Simulation summary

We ran HSE06 on r2SCAN geometries on an O atom (neighbours Zn at 1.91 Å (which has 3 O), Zn at 1.97 Å (4 O), Zn at 1.99 Å (4 O), In at 2.42 Å (6 O); 2.49 Å from the defect) at an O vacancy holding two H (charge +1; as two H on metals; the missing O was bonded to 2 In and 2 Zn; nearest metals Zn at 1.8 Å, Zn at 2.4 Å, In at 2.5 Å, In at 2.6 Å and Zn at 2.7 Å) in amorphous ternary oxide containing indium and zinc in a mole ratio of 1 to 3 (remark: a learned potential made the glass; the structure isn't a minimum in HSE06; this form is never the stable one in HSE06) and found that its ¹⁷O a_iso is -22.9 MHz, its principal ¹⁷O HFCC (smallest in magnitude) is 4.7 MHz, its principal ¹⁷O HFCC (middle in magnitude) is 4.9 MHz and its principal value of A(¹⁷O) with the largest magnitude is -78.4 MHz.